Cd4SSe2Te (space group P-4m2) | PBEsol+D3(BJ)-ATM | heat of formation -0.48 eV per atom